Simulation summary

| Crystal | Symmetry | Functional | Remark | Relative change in magnetic moment per unit volumetric strain, (dM/M)/(dV/V) | Bulk modulus (K) [GPa] |
|---|---|---|---|---|---|
| Yb2MgSi2 | P4/mbm, tetragonal | r²SCAN | - | -1.51 | 62.3 |
| BaAgCu2F8 | I-4, tetragonal | r²SCAN | - | 0.22 | 53.1 |
| Mg2PtGaO6 | R3, rhombohedral | r²SCAN | - | 1.71 | 191 |
| Ti2IrAu2 | Cmmm, orthorhombic | r²SCAN | - | 1.12 | 163 |
| Ba12CaAg6 | Im-3, cubic | r²SCAN | - | -0.44 | 12.9 |
| Hf4Fe7Ge6 | Im-3m, cubic | r²SCAN | - | 1.97 | 130 |
| V4GaGe | P4/mmm | r²SCAN | - | 5.77 | 130 |
| La2CoRu3 | R-3m | r²SCAN | - | 2.24 | 127 |
| MnRu | Pm-3m, cubic | r²SCAN | - | 1.05 | 206 |
| ScFe4Ru | F-43m, cubic | r²SCAN | - | 0.55 | 173 |
| Y5Co5Ga | Cmcm, orthorhombic | r²SCAN | - | 1.63 | 76.5 |
| GdCoGe | Pnma, orthorhombic | r²SCAN | - | 0.46 | 77.8 |
| ScMn5Al7 | Imm2 | r²SCAN | - | 1.45 | 87.9 |
| Hf6FeSe2 | P-62m, hexagonal | r²SCAN | - | 5.00 | 136 |
| MnRh2Al8 | Immm, orthorhombic | r²SCAN | - | 1.93 | 130 |
| NiRh4 | R-3m, rhombohedral | r²SCAN | - | 2.37 | 261 |
| CrFe4Co | P4/mmm | r²SCAN | - | 0.93 | 172 |
| CoAuAl2 | P4/mmm, tetragonal | r²SCAN | - | 1.13 | 160 |
| Y3Al4 | Immm, orthorhombic | r²SCAN | - | -0.53 | 65.0 |
| La2FeAl | Cm, monoclinic | r²SCAN | - | 0.95 | 25.1 |
| NbCr2P | Cmcm, orthorhombic | r²SCAN | - | 2.24 | 149 |
| EuAuSb | P63/mmc | r2SCAN+rVV10 | - | 0.01 | 53.4 |
| Zr2Cu3Al | P6_3/mmc, hexagonal | r²SCAN | - | 1.37 | 127 |
| Tb6Co2Ga | Immm, orthorhombic | r²SCAN | 4f moments left out | 5.38 | 55.1 |